We ran harmonic transition-state theory on r²SCAN+rVV10//rev-vdW-DF2 on cyclo[CH(SiH2)CHCHCHCH](ads) → cyclo[CH(SiH)CHCHCHCH](ads) + H(ads) over Si-terminated Mo5Si3 (110) (remark: the same calculation in rev-vdW-DF2 missed its lab check on barriers) and found that its base-10 logarithm of the forward reaction rate constant in s⁻¹ at 200 °C is 7.1, its base-10 logarithm of the forward reaction rate constant in s⁻¹ at 300 °C is 8.1, its base-10 logarithm of the forward reaction rate constant in s⁻¹ at 400 °C is 8.8 and its log10 of the reverse rate constant in s⁻¹ at 300 °C, per site at unit coverages is 6.9.
We ran harmonic transition-state theory on RPBE//rev-vdW-DF2 on the reaction CH3CH(CH3)OH* → CH3CH(CH3)O* + H* on Si/Ti-terminated Ti5Si3(0001) (remark: the program warned about an electronic state; the saddle is mainly another motion than the bond's breaking) and found that its base-10 logarithm of the forward reaction rate constant in s⁻¹ at 200 °C is 7.8, its base-10 logarithm of the forward reaction rate constant in s⁻¹ at 300 °C is 8.5, its base-10 logarithm of the forward reaction rate constant in s⁻¹ at 400 °C is 8.9, its log10 of the reverse rate constant in s⁻¹ at 300 °C, per site at unit coverages is -12.0 and its common logarithm of the reaction probability per molecule striking the surface from the gas at 300 °C is -4.3.
We ran harmonic transition-state theory on RPBE//rev-vdW-DF2 on hydrogen transfer from cyclo[C(CH3)CH2CH2CH2CH]* to the Si-terminated ZrSi2(021) surface (axes c < a < b), giving cyclo[C(CH3)CH2CH2CHCH]* + H* (remark: the reactant is unbound in this method, so this means little) and found that its base-10 logarithm of the forward reaction rate constant in s⁻¹ at 200 °C is 2.6, its base-10 logarithm of the forward reaction rate constant in s⁻¹ at 300 °C is 4.4 and its base-10 logarithm of the forward reaction rate constant in s⁻¹ at 400 °C is 5.7.
When the reaction AlH(CH3)2* → AlH(CH3)* + CH3* on Al/Cu-terminated η2-CuAl(001) (axes b < c < a) is calculated with harmonic transition-state theory on rev-vdW-DF2 (remark: this method missed its lab check on barriers; no saddle was found on the path), the base-10 logarithm of the forward reaction rate constant in s⁻¹ at 200 °C is 12.0, the base-10 logarithm of the forward reaction rate constant in s⁻¹ at 300 °C is 12.5, the base-10 logarithm of the forward reaction rate constant in s⁻¹ at 400 °C is 12.8, the log10 of the reverse rate constant in s⁻¹ at 300 °C, per site at unit coverages is 8.8 and the common logarithm of the reaction probability per molecule striking the surface from the gas at 300 °C is 0.0.
We ran harmonic transition-state theory on rev-vdW-DF2 on the reaction Mo(N(CH3)2)4* → Mo(CH3NCH2)(N(CH3)2)3* + H* on Si-terminated tetragonal MoSi2(112) precovered with 3.6 N(CH3)2 per nm² (slab cell with a surface area of 1.65 nm²) (remark: this method missed its lab check on clean surfaces' barriers; may be too fast, as any rise to the separated fragments isn't counted) and found that its base-10 logarithm of the forward reaction rate constant in s⁻¹ at 200 °C is 3.1, its base-10 logarithm of the forward reaction rate constant in s⁻¹ at 300 °C is 4.8, its base-10 logarithm of the forward reaction rate constant in s⁻¹ at 400 °C is 6.0 and its log10(reaction probability per collision from the gas) at 300 °C, site blocking by the layer ignored is -7.8.
When c-[CCH2CH2CHCHCHCH2CH]* + O* → c-[CCH2CH2CCHCH2CHCH]* + OH* on Ir(100) is calculated with harmonic transition-state theory on rev-vdW-DF2 (remark: this method missed its lab check on barriers), the log10 of the forward rate constant in s⁻¹ at 200 °C, per site at unit coverages is 6.4, the log10 of the forward rate constant in s⁻¹ at 300 °C, per site at unit coverages is 7.4, the log10 of the forward rate constant in s⁻¹ at 400 °C, per site at unit coverages is 8.2 and the log10 of the reverse rate constant in s⁻¹ at 300 °C, per site at unit coverages is 3.7.
When the formation of CHOH* and O* from HCOOH* on the Mo(110) slab with EtCp preadsorbed at a surface density of 2.3 nm⁻² (slab cell with a surface area of 1.75 nm²) is calculated with harmonic transition-state theory on r²SCAN+rVV10//rev-vdW-DF2 (remark: the same calculation in rev-vdW-DF2 missed its lab check on clean surfaces' barriers), the base-10 logarithm of the forward reaction rate constant in s⁻¹ at 200 °C is 5.8, the base-10 logarithm of the forward reaction rate constant in s⁻¹ at 300 °C is 7.1, the base-10 logarithm of the forward reaction rate constant in s⁻¹ at 400 °C is 8.0 and the log10 of the reverse rate constant in s⁻¹ at 300 °C, per site at unit coverages is -5.5.
When the reaction CoCp(CO)2* → CoCp(CO)* + CO* on Co/Si-terminated CoSi(100) precovered with 20.5 Co per nm² (slab cell with a surface area of 1.56 nm²) is calculated with harmonic transition-state theory on RPBE//rev-vdW-DF2 (remark: may include the slab's own magnetism; a pose with a barely broken bond is lower; an adsorbate's ring lies on the surface, and has nearly left its metal; an adsorbed state may be short-lived; it may split as it lands; no saddle was found on the path; may be too fast, as any rise to the separated fragments isn't counted), the base-10 logarithm of the forward reaction rate constant in s⁻¹ at 200 °C is 12.1, the base-10 logarithm of the forward reaction rate constant in s⁻¹ at 300 °C is 12.3 and the base-10 logarithm of the forward reaction rate constant in s⁻¹ at 400 °C is 12.4.